{"compound": "Sb diffusion in bulk hcp Ru", "method": "r2SCAN", "remark": "this method missed its lab check", "migration barrier of the pair of substitutional Sb and a vacancy on Ru sites [eV]": 2.58}